Computed values

According to HSE06, SrMn₂C₂ (space group I4/mmm, No. 139) has a density of states N(E) averaged over approximately EF ± 0.2 eV of 0.197 states/eV per atom, a spin polarization near the Fermi level of -36.16 %, a modulus of rigidity (Hill average) of 61.13 GPa, a VRH Young's modulus of 156.2 GPa, a single-crystal elastic constant C11 of 286.0 GPa and a single-crystal elastic constant C12 of 72.88 GPa.

At the optB88-vdW level, In₃P₂As (space group P-3m1, No. 164) (-0.5% uniaxial strain along [0001]) shows a density of states N(E) averaged over approximately EF ± 0.2 eV of 0.513 states/eV per atom.

According to r2SCAN+SOC, Sn₂InN (space group R-3m, No. 166) has a density of states N(E) averaged over approximately EF ± 0.2 eV of 0.299 states/eV per atom and an average Fermi velocity of 10.77 10⁵ m/s.

At the HSE06 level, Sb₂Al₃N₅ (space group I-4m2, No. 119) (at 3 GPa) shows a density of states N(E) averaged over approximately EF ± 0.2 eV of 0.172 states/eV per atom.